Computed values

SnIn3Au2Cu2 [Pmm2, no. 25] | DFT-PBEsol | density 10.73 g/cm³ | mean distance to the nearest neighbour 2.702 Å | lattice constant a 3.587 Å | lattice constant b 4.149 Å | lattice constant c 10.23 Å | mean distance from the Cu site to its 9 nearest neighbours 2.731 Å
Pb7Si [P-4m2, no. 115] | DFT-r2SCAN | density 7.914 g/cm³ | mean distance to the nearest neighbour 2.903 Å | lattice constant a 4.728 Å | lattice constant c 13.88 Å | mean distance from the Pb site to its 4 nearest neighbours 2.958 Å
TaNO2F6 [C2/m, no. 12], 1 GPa | MACE-MPA-0+D3(BJ) (machine-learned potential) | volume 13.9 Å³/atom
AlCu5 [P2/m] | EAM (force field) | shear modulus (Hill average) 17.37 GPa | Young's modulus (Hill average) 48.87 GPa | Poisson's ratio (Hill average) 0.407 | longitudinal speed of sound in a polycrystal 3.834 km/s | transverse speed of sound in a polycrystal 1.517 km/s | elastic Debye temperature 219.7 K
BiHfSr2O6 [P21/c, no. 14] | SevenNet-l3i5 (machine-learned potential) | bulk modulus 131 GPa
AlSiO3 [P-31m, no. 162], (0001)-plane biaxial strain: +1.5%, cell clamped out of plane | DFT-HSE06 | electron effective mass 1.03 m_e
Mn2Ge [P63/mmc, no. 194], AFM, alternating (11-20) planes | HSE12s | magnetic moment 0.00 μB/atom
SnIn3Ag8 [R3m, no. 160], uniaxial strain ε = +3% along [0001] | rev-vdW-DF2 (remark: doubtful) | density of states within about 0.4 eV of the Fermi level 0.359 states/eV per atom
Co2As [I4/mmm, no. 139] | DFT-PBEsol | bulk modulus 206 GPa
NpNi2 [Fd-3m] | HISS | calculated band gap 0.00 eV
PdY [Cmcm, no. 63], in the unit cell of YCu | DFT-PBEsol | mean distance to the nearest neighbour 2.806 Å | mean distance from the Pd site to its 9 nearest neighbours 2.891 Å
Ti6O [P-31m], -1% uniaxial strain along [0001] | MGGAC | density of states within about 0.2 eV of the Fermi level 0.598 states/eV per atom